First-principles data

Compound	System	Method	Remark	Result
Cl + Ni system (two neutral atoms in free space)	spin treatment: unrestricted, state: lowest found	scalar-relativistic r2SCAN	-	net number of unpaired spins (1.8 Å apart) 1
Cu + Re system (two neutral atoms in free space)	spin treatment: unrestricted, state: lowest found	scalar-relativistic r2SCAN	spin-contaminated, so the true ground state's may differ	net number of unpaired spins (0.6 Å apart) 2
Kr + Ru system (two neutral atoms in free space)	spin treatment: unrestricted, state: lowest found	scalar-relativistic r2SCAN	-	net number of unpaired spins (2.6 Å apart) 4; net number of unpaired spins (2.8 Å apart) 4; net number of unpaired spins (3 Å apart) 4; net number of unpaired spins (3.25 Å apart) 4
Be + Ag system (two neutral atoms in free space)	spin treatment: unrestricted, state: lowest found	scalar-relativistic Hartree-Fock	unlike r2SCAN's	net number of unpaired spins (0.6 Å apart) 3; net number of unpaired spins (0.7 Å apart) 3
C + Ti system (two neutral atoms in free space)	spin treatment: unrestricted, state: lowest found	scalar-relativistic MP2	unlike r2SCAN's	net number of unpaired spins (0.4 Å apart) 2; net number of unpaired spins (0.45 Å apart) 2; net number of unpaired spins (0.5 Å apart) 2
Ar + Tl system (two neutral atoms in free space)	spin treatment: unrestricted, state: lowest found	scalar-relativistic r2SCAN	-	net number of unpaired spins (0.7 Å apart) 1; net number of unpaired spins (0.8 Å apart) 1; net number of unpaired spins (0.9 Å apart) 1; net number of unpaired spins (1 Å apart) 1; net number of unpaired spins (1.1 Å apart) 1; net number of unpaired spins (1.2 Å apart) 1
an isolated pair of neutral Ar and As atoms	lowest electronic state found, spin-unrestricted	scalar-relativistic r2SCAN	-	net number of unpaired spins (0.5 Å apart) 5; net number of unpaired spins (0.6 Å apart) 3; net number of unpaired spins (0.7 Å apart) 3; net number of unpaired spins (0.8 Å apart) 3; net number of unpaired spins (0.9 Å apart) 1; net number of unpaired spins (1 Å apart) 1
Fe + Au system (two neutral atoms in free space)	spin treatment: unrestricted, state: lowest found	scalar-relativistic r2SCAN	-	net number of unpaired spins (0.35 Å apart) 1; net number of unpaired spins (0.4 Å apart) 1; net number of unpaired spins (0.45 Å apart) 1; net number of unpaired spins (0.5 Å apart) 1; net number of unpaired spins (0.6 Å apart) 3; net number of unpaired spins (0.7 Å apart) 3
Li + Se system (two neutral atoms in free space)	spin treatment: unrestricted, state: lowest found	scalar-relativistic r2SCAN	-	net number of unpaired spins (0.8 Å apart) 1; net number of unpaired spins (0.9 Å apart) 1; net number of unpaired spins (1 Å apart) 1; net number of unpaired spins (1.1 Å apart) 1; net number of unpaired spins (1.2 Å apart) 1; net number of unpaired spins (1.3 Å apart) 1
He + Sc system (two neutral atoms in free space)	spin treatment: unrestricted, state: lowest found	scalar-relativistic CCSD(T)	unlike r2SCAN's	net number of unpaired spins (0.6 Å apart) 1; net number of unpaired spins (0.7 Å apart) 1
Ti + Y system (two neutral atoms in free space)	spin treatment: unrestricted, state: lowest found	scalar-relativistic PBE0	unlike r2SCAN's	net number of unpaired spins (2 Å apart) 1; net number of unpaired spins (2.2 Å apart) 3
Co + Sb system (two neutral atoms in free space)	spin treatment: unrestricted, state: lowest found	scalar-relativistic LDA	unlike r2SCAN's	net number of unpaired spins (0.45 Å apart) 0.00; net number of unpaired spins (1.4 Å apart) 0.00; net number of unpaired spins (1.6 Å apart) 0.00; net number of unpaired spins (1.8 Å apart) 0.00; net number of unpaired spins (2.2 Å apart) 2
Na + V system (two neutral atoms in free space)	spin treatment: unrestricted, state: lowest found	scalar-relativistic r2SCAN	-	net number of unpaired spins (1.6 Å apart) 4; net number of unpaired spins (1.8 Å apart) 4; net number of unpaired spins (2 Å apart) 4; net number of unpaired spins (2.2 Å apart) 4; net number of unpaired spins (2.4 Å apart) 4
Cu + Y system (two neutral atoms in free space)	spin treatment: unrestricted, state: lowest found	scalar-relativistic LDA	unlike r2SCAN's	net number of unpaired spins (2 Å apart) 0.00
H + W system (two neutral atoms in free space)	spin treatment: unrestricted, state: lowest found	scalar-relativistic r2SCAN	-	net number of unpaired spins (1.3 Å apart) 5; net number of unpaired spins (1.4 Å apart) 5
an isolated pair of neutral N and Cd atoms	lowest electronic state found, spin-unrestricted	scalar-relativistic Hartree-Fock	unlike r2SCAN's	net number of unpaired spins (1.6 Å apart) 3
an isolated pair of neutral Rb and Zr atoms	lowest electronic state found, spin-unrestricted	scalar-relativistic MP2	unlike r2SCAN's	net number of unpaired spins (0.7 Å apart) 1; net number of unpaired spins (1 Å apart) 1
Be + Sc system (two neutral atoms in free space)	spin treatment: unrestricted, state: lowest found	scalar-relativistic r2SCAN	-	net number of unpaired spins (1.3 Å apart) 1; net number of unpaired spins (1.4 Å apart) 1; net number of unpaired spins (1.5 Å apart) 1; net number of unpaired spins (1.6 Å apart) 3; net number of unpaired spins (1.8 Å apart) 3; net number of unpaired spins (2 Å apart) 3
an isolated pair of neutral In and Pt atoms	lowest electronic state found, spin-unrestricted	scalar-relativistic r2SCAN	spin-contaminated, so the true ground state's may differ	net number of unpaired spins (0.45 Å apart) 1; net number of unpaired spins (0.5 Å apart) 1
I + Pt system (two neutral atoms in free space)	spin treatment: unrestricted, state: lowest found	scalar-relativistic r2SCAN	-	net number of unpaired spins (1.5 Å apart) 1; net number of unpaired spins (1.6 Å apart) 1; net number of unpaired spins (1.8 Å apart) 1; net number of unpaired spins (2 Å apart) 1; net number of unpaired spins (2.2 Å apart) 1
O + Sb system (two neutral atoms in free space)	spin treatment: unrestricted, state: lowest found	scalar-relativistic ωB97M-V	unlike r2SCAN's	net number of unpaired spins (0.4 Å apart) 1; net number of unpaired spins (0.6 Å apart) 1; net number of unpaired spins (1 Å apart) 1
an isolated pair of neutral P and Tl atoms	lowest electronic state found, spin-unrestricted	scalar-relativistic PBE0	unlike r2SCAN's	net number of unpaired spins (0.4 Å apart) 0.00; net number of unpaired spins (0.45 Å apart) 0.00; net number of unpaired spins (0.5 Å apart) 0.00
an isolated pair of neutral Be and Ta atoms	lowest electronic state found, spin-unrestricted	scalar-relativistic r2SCAN	-	net number of unpaired spins (1 Å apart) 1; net number of unpaired spins (1.1 Å apart) 1; net number of unpaired spins (1.2 Å apart) 1; net number of unpaired spins (1.3 Å apart) 1; net number of unpaired spins (1.4 Å apart) 1; net number of unpaired spins (1.5 Å apart) 1
Xe + Pb system (two neutral atoms in free space)	spin treatment: unrestricted, state: lowest found	scalar-relativistic r2SCAN	spin-contaminated, so the true ground state's may differ	net number of unpaired spins (0.6 Å apart) 0.00